Simulation summary

When the reaction O-H* + AlMe3 → O-AlMe2* + CH4 (first ligand exchange) on α-cristobalite SiO2(101) with 4.9 single silanols per nm² (1.63 nm² cell) is calculated with HSE06-D3(BJ)//r²SCAN+rVV10 (remark: not checked against measurements), the precursor-state adsorption energy before reaction (negative = bound) is -1.11 eV, the reaction energy with both reactants and products at infinite separation is -2.40 eV, the reaction energy ΔE, separated reactants → separated products, at the most favorable site found is -2.65 eV, the ΔE_rxn from the separated reactants to the adsorbed products, prior to desorption is -2.58 eV and the E_des (product) is 0.18 eV.
We ran r²SCAN on the Si(Ga)–N(i) center in Ga1 N1 (charge 0, Cs symmetry, local vibrational mode: the 7th highest of 11, mostly of atoms other than the defect's N and Si, in a phonon gap) and found that its fraction of the mode's kinetic energy on one N atom 1.77 Å from the defect Si atom is 0.29, its fraction of the mode's kinetic energy on an N atom 1.79 Å from the defect's Si (larger fraction of 2 such atoms) is 0.28 and its fraction of the mode's kinetic energy on an N atom 1.79 Å from the defect's Si (smaller fraction of 2 such atoms) is 0.28.
We ran LAK on r²SCAN geometries on a Ga atom (bonded to 4 O; 3.49 Å from the defect) at interstitial H (charge +1; as a hydroxyl; nearest metals Ga at 2.4 Å, Ga at 2.5 Å, In at 2.6 Å, In at 2.9 Å and In at 3.1 Å) in amorphous In-Ga mixed oxide with a molar In-to-Ga ratio of 1:2 (remark: such values missed their lab check; a learned potential made the glass) and found that its quadrupole interaction constant C_Q of the ⁷¹Ga nucleus is 14.3 MHz.
We ran r²SCAN ΔSCF on r²SCAN+rVV10 geometries on a surface N atom (bonded to 3 Si; 1.1 Å below the surface's top heavy atom; one of 3 alike) of β-Si3N4(0001) with 6.0 F and 6.0 NH per nm² (remark: its lab check passed, but had no case like this) and found that its N 1s ionization potential (IP, relative to vacuum, aligned to one experimental line) is 402.82 eV, its ΔBE(N 1s) vs. the substrate peak is 0.11 eV, its ΔBE_initial(N 1s) vs. substrate peak is -0.10 eV and its N 1s final-state shift vs. the substrate line is 0.21 eV.
When the isolated neutral Co–W diatomic system (lowest unrestricted SCF solution located) is calculated with scalar-relativistic MP2 (remark: unlike r2SCAN's), the 2M_S at R = 1.5 Å is 1.
When Cu(N) in Mo1 N1 (Pnma) is calculated with optB86b-vdW on r²SCAN geometries (remark: not checked against measurements; the perfect host can distort, which makes this less sure), the solution energy of Cu relative to bulk Cu and N2 is 4.66 eV.
When polar orthorhombic (Pca21) ZrO2 with Pb on 6.25% of the cation sites and compensating vacancies on 3.12% of the O sites (stress-free, one quasi-random Zr30Pb2O62 cell, lowest unconstrained path found for polarization reversal in 32 formula units) is calculated with DFT-LDA (remark: not checked against measurements), the activation barrier for ferroelectric switching is 25.8 meV per formula unit.
We ran r²SCAN+rVV10 on GaN (wurtzite), Fe content 25% of cation sites (zero stress, one Ga36Fe12N48 special quasirandom structure (SQS)) (remark: an electronic state is unsure) and found that its Q_Bader(Ga), mean is 1.67 e, its Q_Bader(Fe), mean is 1.55 e and its Q_Bader(N), mean is -1.64 e.
When an O atom (bonded to 2 In and 2 Zn; 3.64 Å from the defect) at an O vacancy holding one H (charge +1; as H on metal; the missing O was bonded to 2 In, 1 Ga and 1 Zn; nearest metals Zn at 1.8 Å, In at 2.0 Å, In at 2.1 Å, Ga at 2.8 Å and Ga at 3.5 Å) in amorphous oxide with a metal composition of In:Ga:Zn = 3:1:2 is calculated with HSE06 on r²SCAN geometries (remark: such values missed their lab check; a learned potential made the glass), the nuclear quadrupole coupling constant C_Q of ¹⁷O is 2.63 MHz.
We ran r²SCAN on a Zn atom (bonded to 4 O; 3.75 Å from the defect) at an O vacancy (charge 0; the missing O was bonded to 1 Ga and 2 Zn; nearest metals Ga at 1.5 Å, Zn at 1.6 Å, Zn at 1.7 Å, Zn at 3.2 Å and Ga at 3.3 Å) in amorphous oxide with a metal composition of In:Ga:Zn = 1:1:2 (remark: such values missed their lab check; a learned potential made the glass) and found that its zinc-67 quadrupolar coupling C_Q is 26.1 MHz and its quadrupolar asymmetry parameter ηQ is 0.77.
We ran HSE06 + Boltzmann transport with a constant relaxation time on B1 Co1 Mo1 (Pnma) (r²SCAN geometry, b < a < c setting) (remark: the same calculation in r2SCAN missed its lab check on Hall coefficients for a constant mean free path) and found that its ordinary RH at 295 K (H ∥ a, low-field limit, negative if electron-like) is 6.52 ×10⁻¹⁰ m³/C, its ordinary Hall coefficient R0 at 295 K in a weak field parallel to b (negative for electron-like carriers) is 9.18 ×10⁻¹⁰ m³/C, its ordinary weak-field Hall coefficient at 295 K with the field along the c axis (negative for electron-like carriers) is -6.88 ×10⁻¹⁰ m³/C and its direction-averaged initial slope dρ_H/dB of the ordinary Hall resistivity at 295 K (negative if electron-like) is 2.94 ×10⁻¹⁰ m³/C.
We ran r²SCAN on an O atom (bonded to 2 Ga and 1 Zn; 3.79 Å from the defect) at interstitial H (charge -1; as a hydroxyl; nearest metals Ga at 2.4 Å, Zn at 2.4 Å, Ga at 2.7 Å, Ga at 2.8 Å and Ga at 2.8 Å) in amorphous Ga-Zn oxide (Ga:Zn = 1:1) (remark: such values missed their lab check; a learned potential made the glass; metals trap two of the electrons, and in HSE06 such forms are almost never as stable as charge +1; includes a lasting rearrangement of the glass) and found that its nuclear quadrupole coupling constant C_Q of ¹⁷O is 5.45 MHz and its quadrupolar asymmetry parameter ηQ is 0.55.
When the dissociation of RhO(chd)* into RhO* and chd* on Rh(111) (chd: 1,3-cyclohexadiene) is calculated with harmonic transition-state theory on r²SCAN+rVV10//rev-vdW-DF2 (remark: the same calculation in rev-vdW-DF2 missed its lab check on barriers; DFT didn't follow the whole path; the slab's lower magnetic state isn't used), the base-10 logarithm of the forward reaction rate constant in s⁻¹ at 200 °C is 3.7, the base-10 logarithm of the forward reaction rate constant in s⁻¹ at 300 °C is 5.1, the base-10 logarithm of the forward reaction rate constant in s⁻¹ at 400 °C is 6.1 and the log₁₀(k_−1/s⁻¹), reverse step, per site with θ = 1 for each reacting adsorbate, T = 300 °C is 7.2.
We ran rev-vdW-DF2 on CH3C(C)NCHC adsorbed on the Ni(111) surface (remark: this method missed its lab check) and found that its formation energy referenced to gas-phase CH4, NH3 and H2 is 5.79 eV.
When Hf(BH4)4(s) (molecular lattice, sp. gr. P-43m, primitive-cell Z = 1, hypothetical packing borrowed from the Zr congener) is calculated with rev-vdW-DF2 (remark: this method missed its lab check on differences between like compounds; melting and decomposition are ignored; the crystal has an imaginary mode; this functional's sublimation energies depend on the pseudopotentials), the log10 vapour pressure (Pa) at -25 °C is 0.2, the log10 vapour pressure (Pa) at 25 °C is 2.3, the log10 vapour pressure (Pa) at 75 °C is 3.9 and the sublimation temperature at 1 Torr vapor pressure is 292 K.
We ran optB88-vdW//rev-vdW-DF2 on the reaction Ti(CH3)2Cp2* + H* → Ti(CH3)Cp2* + CH4* on Si-terminated C54-TiSi2(111) (remark: this method puts whole depositions too far uphill) and found that its reaction energy at infinite separation of the adsorbed species is -0.96 eV.
We ran scalar-relativistic CCSD(T) on the isolated neutral Mn–Fe diatomic system (most stable electronic state found, E = 0 for the dissociated atoms) (remark: not checked against measurements) and found that its pair potential V(r) at r = 1.2 Å is 18.43 eV, its pair potential V(r) at r = 1.8 Å is 2.481 eV, its pair potential V(r) at r = 2 Å is 1.083 eV and its pair potential V(r) at r = 2.2 Å is 0.345 eV.
When gaseous LaCl2(NEtMe)⁺ (doublet, cation of: dichloro(ethylmethylamido)lanthanum) is calculated with ωB97X-D3(BJ), the Hirshfeld charge q(La) is 1.02 e, the charge on each chlorine atom by Hirshfeld partitioning is -0.25 e, the net Hirshfeld charge on the ethylmethylamide ligand is 0.49 e, the Hirshfeld spin population ρ_spin(La) is 0.03, the unpaired spin population on each chlorine from Hirshfeld analysis is 0.00 and the Hirshfeld spin population (Nα − Nβ) of the N(Et)Me group is 0.96.
We ran r²SCAN on defect complex of Ge_Zn and H near the interface of amorphous HfO2 on amorphous InGaZn4O7 (2.3 Å into the a-InGaZn4O7 from interface 1) (remark: one site in one model; shallow levels aren't counted) and found that its lowest-formation-energy charge state across the whole amorphous InGaZn4O7 band gap is 3 e.
We ran r²SCAN+rVV10 on P42/nmc-phase ZrO2 whose cation sites are 9.38% Mg and whose O sites are 4.69% vacant, the vacancies compensating the dopant (zero stress, one Zr29Mg3O61 special quasirandom structure (SQS)) (remark: this method missed its lab check) and found that its mean static k value at fixed strain is 37.1, its smallest principal value of εr^S (static) is 21.7, its intermediate principal clamped static permittivity ε^S is 43.1 and its greatest principal value of the static relative permittivity tensor at zero strain change is 46.5.
When tricarbonyl(cycloheptatriene)molybdenum adsorbed on a full inhibitor layer of 3-hexyne (bound by hexyne → C6H9* + ½ H2; 3.4 per nm²), less one molecule per cell, on clean W(110) (supercell area of 1.48 nm²) is calculated with r²SCAN+rVV10 (remark: not checked against measurements; it binds more strongly between the inhibitors), the energy of molecular adsorption, with negative values meaning bound is -0.77 eV.
We ran ωB97M-V//ωB97X-D3(BJ) on the F-loss channel forming HfF3(NH3)⁻ in DEA to gaseous HfF4(NH3) (remark: not checked against measurements) and found that its thermodynamic threshold energy at 0 K is 6.38 eV.
When Se on O's site in monoclinic HfO2 (P21/c) (on the O site with 3 Hf neighbours at a mean 2.08 Å, net spin 0 μB at charge +2 and 1 μB at charge +1) is calculated with HISS (remark: it has rearranged away from the named sites; one charge is never the lowest (negative U)), the mass-weighted structural difference ΔQ = (Σ mi ΔR_i²)^½ between charge states +2 and +1 is 4.86 amu^½ Å and the largest atom displacement on changing charge state, +2/+1 is 0.36 Å.
We ran PBE0-D3(BJ)//ωB97X-D3(BJ) on the gas-phase dissociative ionization e⁻ + SiH2(SMe2) → SiH(SMe2) + H⁺ + 2 e⁻ (remark: not checked against measurements) and found that its thermodynamic threshold energy at 0 K is 16.73 eV.